Within r2SCAN, rock-salt AlSb [No. 225] is found to have a ΔEf of 0.04 eV per atom. When AlSb (zincblende, F-43m) is measured, the formation enthalpy is -50.2 kJ/mol (300 K).
ScGa3O6 [No. 146] was studied in SevenNet-l3i5 (machine-learned potential), where its ΔEf equals -2.23 eV per atom.
Within PBE, InCuO [No. 67] is found to have a ΔEf of -0.45 eV per atom.
Within PBEsol, Ta5V2C6Si [No. 160] is found to have a ΔEf of -0.59 eV per atom.